DFT results

formula	case	method	remark	result
amorphous GaZnO_x (Ga/Zn = 2/1)	O atom (bonded to 2 Ga and 1 Zn; 3.58 Å from the defect) at an O vacancy (charge +2; the missing O was bonded to 2 Ga and 1 Zn; nearest metals Ga at 1.8 Å, Zn at 2.3 Å, Ga at 2.4 Å, Ga at 3.1 Å and Ga at 3.1 Å)	HSE06 on r²SCAN geometries	such values missed their lab check; a learned potential made the glass	¹⁷O quadrupole coupling C_Q (eQV_zz/h) 5.87 MHz
In-Ga-Zn oxide (amorphous, 1:4:1 metal atomic ratio)	O atom (bonded to 2 Ga and 2 Zn at 1.87 to 2.33 Å), no defects, quench #3	HSE06 on r²SCAN geometries	such values missed their lab check; a learned potential made the glass	¹⁷O quadrupole coupling C_Q (eQV_zz/h) 4.93 MHz
In-Ga-Zn oxide (amorphous, 3:1:1 metal atomic ratio)	O atom (bonded to 3 In and 1 Zn; 3.16 Å from the defect) at interstitial H (charge -1; as H on metal; nearest metals Zn at 1.6 Å, In at 2.3 Å, In at 2.6 Å, Zn at 3.7 Å and Ga at 3.7 Å)	r2SCAN	such values missed their lab check; a learned potential made the glass; usually not the lowest form at this charge; includes a lasting rearrangement of the glass	¹⁷O quadrupole coupling C_Q (eQV_zz/h) 0.94 MHz; η_Q 0.67
In-Ga-Zn oxide (amorphous, 5:1:3 metal atomic ratio)	O atom (neighbours Zn at 1.92 Å (which has 3 O), In at 2.08 Å (5 O), In at 2.15 Å (5 O), In at 2.57 Å (5 O); 2.55 Å from the defect) at an O vacancy holding one H (charge -1; as H on metal; the missing O was bonded to 4 In; nearest metals In at 1.7 Å, In at 1.8 Å, In at 2.2 Å, In at 2.4 Å and Zn at 3.2 Å)	r2SCAN	such values missed their lab check; a learned potential made the glass; it may ionize in a larger cell; metals trap two of the electrons, and in HSE06 such forms are almost never as stable as charge +1	¹⁷O quadrupole coupling C_Q (eQV_zz/h) 2.59 MHz; η_Q 0.15
amorphous InGaO_x (In/Ga = 3/1)	O atom (bonded to 3 In and 1 Ga; 3.93 Å from the defect) at interstitial H (charge +1; as a hydroxyl; nearest metals Ga at 2.5 Å, In at 2.5 Å, In at 2.6 Å, In at 2.6 Å and In at 3.1 Å)	r2SCAN	such values missed their lab check; a learned potential made the glass	¹⁷O quadrupole coupling C_Q (eQV_zz/h) -2.58 MHz; η_Q 0.61
amorphous Ga-Zn oxide (Ga:Zn = 1:2)	O atom (bonded to 1 Ga and 2 Zn; 3.44 Å from the defect) at interstitial H (charge -1; as H on metal; nearest metals Ga at 1.6 Å, Zn at 2.9 Å, Zn at 3.1 Å, Ga at 3.2 Å and Zn at 3.4 Å)	LAK on r²SCAN geometries	such values missed their lab check; a learned potential made the glass; usually not the lowest form at this charge	¹⁷O quadrupole coupling C_Q (eQV_zz/h) 4.24 MHz
amorphous InZnO_x (In/Zn = 1/3)	O atom (bonded to 3 In and 1 Zn; 3.02 Å from the defect) at interstitial H (charge -1; as H on metal; nearest metals Zn at 1.7 Å, In at 1.9 Å, Zn at 2.2 Å, In at 2.5 Å and Zn at 2.9 Å)	LAK on r²SCAN geometries	such values missed their lab check; a learned potential made the glass; usually not the lowest form at this charge	¹⁷O quadrupole coupling C_Q (eQV_zz/h) 2.75 MHz
amorphous In-Zn oxide (In:Zn = 5:1)	O atom (bonded to 4 In; to 3 In without the defect; 2.63 Å from the defect) at an O vacancy holding two H (charge 0; as two H on metals; the missing O was bonded to 3 In; nearest metals In at 2.0 Å, In at 2.1 Å, In at 2.2 Å, In at 3.3 Å and Zn at 3.3 Å)	r2SCAN	such values missed their lab check; a learned potential made the glass	¹⁷O quadrupole coupling C_Q (eQV_zz/h) 2.38 MHz; η_Q 0.16